Compound & Case & Theory & Remark & Reaction threshold energy from thermochemistry at 0 K [eV] \\
\hline
gas-phase ion-pair formation e⁻ + SiMe3(OiPr) → SiMe3⁺ + OiPr⁻ + e⁻ & - & r2SCAN-D4//ωB97X-D3(BJ) & not checked against measurements & 9.40 \\
gas-phase ion-pair dissociation e⁻ + SnFBr2 → SnFBr⁺ + Br⁻ + e⁻ & - & PBE0-D3(BJ)//ωB97X-D3(BJ) & not checked against measurements & 8.14 \\
gas-phase ion-pair formation e⁻ + AlCl3(NCMe) → AlCl2(NCMe)⁺ + Cl⁻ + e⁻ & NCMe: acetonitrile & ωB97M-V//ωB97X-D3(BJ) & not checked against measurements & 7.39 \\
gas-phase ion-pair dissociation e⁻ + CF3OH → CF2OH⁺ + F⁻ + e⁻ & parent molecule: trifluoromethanol & ωB97M-V//ωB97X-D3(BJ) & not checked against measurements & 9.85 \\
reaction MoCl(CO)5(g) + e⁻ → MoCl(CO)4(g) + CO⁺(g) + 2e⁻ & - & B2GP-PLYP-D3(BJ)//ωB97X-D3(BJ) & not checked against measurements & 15.20 \\
gas-phase ion-pair formation e⁻ + GaMeCl → GaMe⁺ + Cl⁻ + e⁻ & - & PBE0-D3(BJ)//ωB97X-D3(BJ) & not checked against measurements & 7.22 \\
gas-phase dissociative electron attachment e⁻ + IrCp2 → IrCp + Cp⁻ & - & r2SCAN-D4//ωB97X-D3(BJ) & not checked against measurements & 2.74 \\
gas-phase dissociative ionization e⁻ + AlMe2(SH) → AlMe2 + SH⁺ + 2 e⁻ & - & r2SCAN-D4//ωB97X-D3(BJ) & not checked against measurements & 14.45 \\
the gas-phase dissociative electron attachment e⁻ + Si(SiH3)F3 → SiF3⁻ + SiH3 & - & ωB97M-V//ωB97X-D3(BJ) & not checked against measurements & 1.06 \\
gas-phase dissociative electron attachment e⁻ + CH2Ph → Ph⁻ + CH2 & parent molecule: benzyl radical & r2SCAN-D4//ωB97X-D3(BJ) & not checked against measurements & 4.21 \\
the gas-phase dissociative electron attachment e⁻ + SbH2Et → SbH2⁻ + C2H5 & - & ωB97M-V//ωB97X-D3(BJ) & not checked against measurements & 0.93 \\
gas-phase dissociative electron attachment e⁻ + PMe2(NHMe) → PMe(NHMe) + CH3⁻ & - & ωB97M-V//ωB97X-D3(BJ) & not checked against measurements & 2.91 \\